r2SCAN run on Mn at the Σ11 (332)[1-10] symmetric tilt grain boundary in bcc Mo, substituting for Mo, 4.3 solute atoms per nm² finished: shortest Mn-Mo contact = 2.46 Å, net atomic charge of the Mn solute from Bader analysis = -0.03 e, GB expansion along the plane normal, referenced to the clean GB = -0.16 Å